DFT results

Within GGA-PBEsol, an As_Cu center in stannite Cu2ZnGeTe4 (on 1 of 8 sublattice sites) (remark: doubtful) is found to have a substitution energy E_sub of 1.94 eV. Within GGA-PBEsol, a Li_Au center in intermetallic Au3Ag7Zn (P3) (on 1 of 9 sublattice sites) is found to have a substitution energy E_sub of -0.54 eV. A Se_Br center in Cs2CuBrCl6 (I4/mmm) (on 1 of 4 sublattice sites) was studied in HSE (remark: doubtful: it includes the strain energy of another functional's geometry), where its substitution energy E_sub equals 0.04 eV. Within r²SCAN+rVV10, an As_N center (next to 3 Sc and 3 Zr) in scandium zirconium nitride (Sc3Zr5N8) (R-3m) (on 1 of 16 sublattice sites) is found to have a substitution energy E_sub of 4.65 eV. Within HSE, a S_N center in Ba4N2FBr (R-3m) (on 1 of 8 sublattice sites) (remark: doubtful: it includes the strain energy of another functional's geometry) is found to have a substitution energy E_sub of -2.19 eV. A S_I center in TlBr2I (P6_3/mmc) (on 1 of 8 sublattice sites) was studied in SCAN+rVV10 (remark: doubtful: it includes the strain energy of another functional's geometry), where its substitution energy E_sub equals 1.87 eV. Cu substituting for Ag in Mg4Pt2Ag (R-3m) (1 in 4) was studied in GGA-PBEsol, where its substitution energy E_sub equals 0.37 eV. A Na_Ba center in rhombohedral Ba2BiTaO6 (on 1 of 6 sublattice sites) was studied in MACE-MPA-0 (machine-learned potential), where its substitution energy E_sub equals 3.02 eV.